Simulation summary

We ran rev-vdW-DF2//r2SCAN+rVV10 on the reaction O-H* + HfCp2Cl2 → O-Hf(C5H5)Cl2* + CpH (HfCp2Cl2 = dichlorobis(cyclopentadienyl)hafnium) at a full inhibitor layer of bis(dimethylamino)dimethylsilane (bound by SiMe2(NMe2)2 + H* → SiC4H12N* + C2H7N; 2.1 per nm²) on amorphous SiO2 with 4.1 OH per nm² (1.45 nm² cell) (remark: not checked against measurements; one patch of a glass that a learned potential made; the slab has a lower form) and found that its transition-state energy referenced to the reactants at infinite separation is 1.73 eV, its ETS − EIS, with the adsorbed state as initial state (IS) is 2.54 eV, its change in transition-state energy due to the inhibitor (inhibited − uninhibited, most favorable site on each) is 1.52 eV, its energy of the adsorbed products relative to the separated reactants is 1.22 eV and its reaction energy including product desorption, relative to the separated reactants is 0.54 eV.
When the reaction [C7H7N]H* + Hf(NMe2)4 → [C7H7N]Hf(NMe2)3* + HNMe2 (Hf(NMe2)4 = tetrakis(dimethylamido)hafnium) at a full inhibitor layer of p-toluidine (bound by toluidine → C7H8N* + ½ H2; 2.0 per nm²) on clean W(110) surface (1.48 nm² cell) is calculated with r2SCAN+rVV10 (remark: not checked against measurements), the transition-state energy referenced to the reactants at infinite separation is -0.31 eV, the ETS − EIS, with the adsorbed state as initial state (IS) is 0.67 eV, the energy of the adsorbed products relative to the separated reactants is -0.93 eV and the reaction energy including product desorption, relative to the separated reactants is -0.46 eV.
When the reaction [C5H7O2]* + HfI4 → I* + [C5H7O2]HfI3 at a full inhibitor layer of acetylacetone (enol) (bound by Hacac + NH2* → C5H7O2* + NH3; 3.4 per nm²) on amorphous Si3N4 with 4.3 NH2 and 4.3 NH per nm² (1.16 nm² cell) is calculated with rev-vdW-DF2//r2SCAN+rVV10 (remark: not checked against measurements; a higher saddle may lie on the way; its edge-sharing tetrahedra may be unusually reactive; one patch of a glass that a learned potential made; the slab has a lower form), the transition-state energy referenced to the reactants at infinite separation is 2.47 eV and the ETS − EIS, with the adsorbed state as initial state (IS) is 3.84 eV.
We ran RPBE//r2SCAN+rVV10 on the reaction O-H* + Ir(acac)3 → O-Ir(acac)2* + Hacac (first ligand exchange) on hydroxylated α-Al2O3(0001), with 15.3 bridging OH per nm² (1.37 nm² cell) (remark: r2SCAN+rVV10 missed its lab check on barriers; a higher saddle may lie on the way; a structure isn't fully relaxed; crowded by its periodic images) and found that its apparent barrier referenced to separated reactants is 3.48 eV.
We ran rev-vdW-DF2//r2SCAN+rVV10 on the reaction [C6H17N2Si]* + Hf(OtBu)4 → OtBu* + [C6H17N2Si]Hf(OtBu)3* (Hf(OtBu)4 = tetrakis(tert-butoxo)hafnium) at a full inhibitor layer of bis(dimethylamino)dimethylsilane (bound by SiMe2(NMe2)2 → SiC6H17N2* + ½ H2; 1.9 per nm²) on clean Ru(0001) surface (1.57 nm² cell) (remark: not checked against measurements; a structure isn't fully relaxed; from a constrained structure, not a true saddle) and found that its transition-state energy referenced to the reactants at infinite separation is 3.71 eV and its ETS − EIS, with the adsorbed state as initial state (IS) is 4.47 eV.
When the reaction O-H* + HfCl4 → O-HfCl3* + HCl at a full inhibitor layer of hexanethiol (bound by HexSH + OH* → C6H13S* + H2O; 4.2 per nm²) on amorphous HfO2 with 6.7 OH per nm² (1.19 nm² cell) is calculated with HSE06-D3(BJ)//r2SCAN+rVV10 (remark: not checked against measurements; from a constrained structure, not a true saddle; one patch of a glass that a learned potential made; the true top may be higher), the transition-state energy referenced to the reactants at infinite separation is 0.05 eV, the ETS − EIS, with the adsorbed state as initial state (IS) is 1.20 eV and the change in transition-state energy due to the inhibitor (inhibited − uninhibited, most favorable site on each) is 1.82 eV.
We ran rev-vdW-DF2//r2SCAN+rVV10 on the reaction MoCl5 → MoCl4* + Cl* at a full inhibitor layer of diethyl disulfide (bound by Et2S2 → 2 C2H5S*; 2.6 per nm²), less one molecule per cell, on clean Mo(110) surface (1.54 nm² cell) (remark: not checked against measurements; an unconfirmed saddle; the inhibitors move aside, over an unknown barrier) and found that its transition-state energy referenced to the reactants at infinite separation is -6.07 eV and its ETS − EIS, with the adsorbed state as initial state (IS) is 0.07 eV.